We ran r²SCAN on orthorhombic MgNiCu (Imma) and found that its field gradient Vzz (Mg) is -0.38 ×10²¹ V/m², its field gradient's asymmetry (Mg) is 0.97, its quadrupole coupling size (Mg) is 1.85 MHz, its highest NQR line (Mg) is 0.492 MHz, its field gradient Vzz (Ni) is -4.76 ×10²¹ V/m² and its field gradient's asymmetry (Ni) is 0.05.